| Crystal | Space group | System | Functional | Largest moment of an atom by PBEsol+U+V [μB] |
|---|---|---|---|---|
| CrGeSbO6 | P42nm | element: Cr | PBEsol+U+V (U and V by linear response) | 2.46 |